First-principles data

## cobalt(III) selenide in No. 148
PET-OMat-S (machine-learned potential) results
bulk modulus: 69 GPa

## In6Ag2AuPd in No. 3
r2SCAN meta-GGA results
volume: 22.6 Å³/atom